DFT results

r2SCAN molecular dynamics gives one impact of a neutral 50 eV Kr atom on dimerized Si(100) (2×1) with a single Cl chemisorbed on every dimer atom (normal incidence, impact parameter 1.91 Å to Si (1.2 Å below the top) and 0.14 Å to another Si (2.5 Å below the top), slab at 0 K, depths below the host's highest atom, negative above it) (remark: one trajectory, not a mean) an instantaneous slab kinetic energy (t = 38 fs) of 0.69 eV, an instantaneous slab kinetic energy (t = 44.3 fs) of 0.81 eV, an instantaneous slab kinetic energy (t = 58.2 fs) of 8.83 eV, an instantaneous slab kinetic energy (t = 117 fs) of 22.42 eV, an instantaneous slab kinetic energy (t = 316.2 fs) of 7.63 eV and an instantaneous slab kinetic energy (t = 583.2 fs) of 6.05 eV.